Computed values

- CoSi2 (space group Fm-3m), fluorite-type structure, in shear on (111) along [1-10], other stresses relaxed: r2SCAN (remark: past the first instability in r2SCAN) energy increase ΔE relative to the unsheared crystal at 14% shear strain 43.7 meV per atom, energy increase ΔE relative to the unsheared crystal at 17.5% shear strain 66.1 meV per atom, energy increase ΔE relative to the unsheared crystal at 21% shear strain 94.0 meV per atom, energy increase ΔE relative to the unsheared crystal at 24.5% shear strain 129.1 meV per atom, energy increase ΔE relative to the unsheared crystal at 28% shear strain 172.4 meV per atom, energy increase ΔE relative to the unsheared crystal at 31.5% shear strain 224.6 meV per atom
- GaN (0001) face bearing NH3 on one in four first-layer Ga atoms and NH2 on all the others, once Cl has displaced 5.7 NH2/nm², removal of one surface atom as GaCl3(g), 1.05 nm² cell: rev-vdW-DF2//r2SCAN+rVV10 (remark: not checked against measurements; an upper bound; the polar slab has an unscreened field) E_removal (easiest site found, any ligands from the surface) 5.74 eV
- 4H-carborundum (space group P63mc), Mg_Si–P_C center, on the quasi-cubic site of C and the quasi-cubic site of Si, net spin 2 μB at charge +1 and 1 μB at charge 0: r2SCAN (remark: the spin is unsure) offset ΔQ of the potential energy curve minima for charge states +1 and 0 0.78 amu^½ Å, maximum displacement of any atom between the q = +1 and q = 0 geometries 0.06 Å
- beryllium telluride (space group F-43m), decohesion between adjacent (111) planes: r2SCAN (remark: this method missed its lab check; may depend on the slab's thickness; leaves out plastic flow and lattice trapping) minimum Griffith mode-I fracture toughness over crack-front directions 0.371 MPa m^0.5, mode I critical stress intensity factor from the Griffith criterion, maximized over crack-front directions 0.373 MPa m^0.5
- a single Sn adatom at an A step (with a square microfacet) of Cu(111): transition-state theory on RPBE with r2SCAN+rVV10's prefactor (remark: the same calculation in r2SCAN+rVV10 missed its lab check on barriers; only a scale, as the barrier is under 3 kT) hop frequency per pathway on the terrace at 25 °C 3.2e+11 s⁻¹, hop frequency per pathway on the terrace at 100 °C 4.2e+11 s⁻¹, hop frequency per pathway on the terrace at 250 °C 5.6e+11 s⁻¹, hop frequency per pathway on the terrace at 400 °C 6.7e+11 s⁻¹
- gas-phase reaction RhCl3 + HBr → RhBrCl2 + HCl: r2SCAN-D4//ωB97X-D3(BJ) (remark: the same calculation in ωB97M-V missed its lab check on activation energies; the saddle lies below the separated products; a ground state's spin is unsure) enthalpy of activation at 298 K (singlet pathway, from separated reactants) -34.5 kJ/mol
- the aqueous cleavage of the Si-O bond of SiF3-OTi(OH)3 (a cluster model of a silicate of Ti) by water (helped by H3PO4), 3 further explicit waters, etchant at 1 mol/L, associative path: LC-ωPBE-D3(BJ)/SMD//B3LYP-D4 (remark: this method missed its lab check; the metal has fewer neighbors than in many solids, so may react far more easily than its film; the metal may hold too few waters; forms with a further bridge, which can be much lower, were left out) ΔG‡(25 °C, largest rise from reactants or any earlier minimum, incl. off-path) 50.8 kJ/mol, common logarithm of the transition-state theory (TST) rate per bond per second in 1 molar etchant at 25 °C 3.9
- In-Ga-Zn oxide (amorphous, 1:3:2 metal atomic ratio), O atom (bonded to 1 In and 2 Ga at 1.82 to 2.11 Å), defect-free, quenched sample 6: r2SCAN (remark: such values missed their lab check; a learned potential made the glass) ¹⁷O quadrupole coupling constant (C_Q) 4.23 MHz, quadrupolar asymmetry parameter η_Q 0.30